Simulation summary

With r2SCAN, we obtain for Sr2Mg3O5 (space group Immm, orthorhombic) (under uniaxial strain of -0.8% in the [001] direction) a longest distance from Sr to its first shell of neighbours of 2.720 Å and a mean transverse strain of 0.212 %.
Calculations on Sr2TaNO3 (space group Cmcm, orthorhombic) (biaxially strained by -1.2% in the (010) plane) with r2SCAN yield a longest distance from Sr to its first shell of neighbours of 2.833 Å and a strain normal to the (010) plane of 0.916 %.
With r2SCAN, we obtain for SrAl4S7 (space group C2/c, monoclinic) (under uniaxial strain of +1% in the [010] direction) a longest distance from Sr to its first shell of neighbours of 3.390 Å and a mean transverse strain of -0.193 %.
With r2SCAN, we obtain for SrHfO3 (space group Cmcm, orthorhombic) (biaxially strained by +1% in the (001) plane) a longest distance from Sr to its first shell of neighbours of 2.781 Å and a strain normal to the (001) plane of -0.753 %.
With r2SCAN, we obtain for SrCu3O4 (space group Cmmm, orthorhombic) (under uniaxial strain of -1.5% in the [010] direction) a longest distance from Sr to its first shell of neighbours of 2.634 Å and a mean transverse strain of 0.460 %.
Calculations on BaSr2NiO4 (space group C2/c, monoclinic) (at a pressure of 7.5 GPa) with HSE06 yield a longest distance from Sr to its first shell of neighbours of 2.681 Å and a change in volume of -7.387 %.
With r2SCAN, we obtain for SrCaO4 (space group C2) (-3% biaxial strain in the (001) plane) a longest distance from Sr to its first shell of neighbours of 2.575 Å and a strain normal to the (001) plane of 2.806 %.
With r2SCAN, we obtain for BaSrMgAs2 (space group Cmc21) (at 1 GPa) a longest distance from Sr to its first shell of neighbours of 3.338 Å and a change in volume of -2.423 %.
With r2SCAN, we obtain for SrAl2O4 (space group C2, monoclinic) (biaxially strained by -1.5% in the (010) plane) a longest distance from Sr to its first shell of neighbours of 2.661 Å and a strain normal to the (010) plane of 1.284 %.
Calculations on SrN6 (space group Fddd, orthorhombic) (at a pressure of 5 GPa) with HSE06 yield a longest distance from Sr to its first shell of neighbours of 2.660 Å and a change in volume of -10.39 %.
With HSE06, we obtain for SrO2 (space group Immm, orthorhombic) (at a pressure of 7.5 GPa) a longest distance from Sr to its first shell of neighbours of 2.511 Å and a change in volume of -7.547 %.
With r2SCAN, we obtain for SrV2O6 (space group C2/m, monoclinic) (biaxially strained by +0.8% in the (010) plane) a longest distance from Sr to its first shell of neighbours of 2.476 Å and a strain normal to the (010) plane of -0.239 %.